monoclinic hafnium oxide in P2$_{1}$/c, no. 14, substitutional vanadium impurity at the Hf site, spin magnetic moments of 1 and 2 μB in charge states 0 and -1, respectively
functional: HISS
remark: the host also self-traps holes; such barriers missed their lab check, and real ones can be far lower
Marcus barrier for hole capture in charge state -1: 0.37 eV